DFT results

We ran transition-state theory on PBEsol with r²SCAN+rVV10's prefactor on a single Sb adatom at a close-packed step of Pt(100) (remark: the same calculation in r2SCAN+rVV10 missed its lab check on barriers) and found that its downhill hop rate across the step edge, per path, 25 °C is 4.2e-10 s⁻¹, its downhill hop rate across the step edge, per path, 100 °C is 1e-05 s⁻¹, its downhill hop rate across the step edge, per path, 250 °C is 0.98 s⁻¹ and its downhill hop rate across the step edge, per path, 400 °C is 570 s⁻¹. We ran transition-state theory on PBEsol with r²SCAN+rVV10's prefactor on a single Pd adatom at an A step (with a square microfacet) of Au(111) (remark: the same calculation in r2SCAN+rVV10 missed its lab check on barriers) and found that its downhill hop rate across the step edge, per path, 25 °C is 170 s⁻¹, its downhill hop rate across the step edge, per path, 100 °C is 18000 s⁻¹, its downhill hop rate across the step edge, per path, 250 °C is 3.8e+06 s⁻¹ and its downhill hop rate across the step edge, per path, 400 °C is 7.4e+07 s⁻¹.